Calculated properties

| Crystal | Symmetry | Functional | Reaction exothermicity with solid iron [eV/atom] | Relative mass increase Δm/m0 for the first Fe uptake step [%] |
|---|---|---|---|---|
| U10C2S3 | P-3m1 | r²SCAN | 0.00 | 0.0 |